Within TASK on r²SCAN geometries, Si$_{3}$Ge (P-4m2) with a substitutional O concentration of 7.5×10²⁰/cm³ (2.08% of Si lattice sites) (chemically ordered alloy, neutral supercell dopants, site coordinated by 2 Si + 2 Ge, host r2SCAN lattice constants, mm2 site symmetry, SOC neglected) (remark: not checked against measurements; the valence band edge is ill-defined) is found to have an energy of the lowest VBM-derived level in the doped crystal relative to the undoped VBM of -0.276 eV, a spectral weight w of the lowest-lying state split from the VB edge of 25 %, a valence band edge shift due to doping (second split component from the bottom) of -0.184 eV, a VBM spectral weight (second split component from the bottom) of 44 %, a third-lowest valence band edge sublevel shift on doping of 0.559 eV and a spectral weight of the third-lowest VBM-derived level of 22 %.
H_O-doped Zn$_{2}$SnO$_{4}$ (P$_{4122}$) at 3.12% site fraction, 1.5×10²¹ H/cm³ (periodic neutral doping, mixed 3 Zn / 1 Sn neighbour shell, cell fixed at the r2SCAN lattice of the undoped host, site symmetry 1, no SOC) was studied in LAK on r²SCAN geometries (remark: not checked against measurements), where its energy of the lowest VBM-derived level in the doped crystal relative to the undoped VBM equals -0.060 eV, its spectral weight w of the lowest-lying state split from the VB edge equals 23 %, its valence band edge shift due to doping (second split component from the bottom) equals 0.014 eV and its VBM spectral weight (second split component from the bottom) equals 53 %.